rock-salt LiCl (Fm-3m, #225), external pressure of 1.5 GPa / DFT-r2SCAN (remark: doubtful) / orientationally averaged effective hole mass (harmonic average): 1.136 m0